DFT results

Crystal, Symmetry, System, Theory, Remark, γ_surf [J/m2]
AgCu4, #12, "(001) surface plane, 12.4 Å thick layer", MACE-MPA-0 (machine-learned potential), -, 1.43
Pt2SnBi, #187, "(11-20) surface plane, 6.4 Å thick layer", optB86b-vdW, doubtful: it includes the strain energy of another functional's geometry, 1.06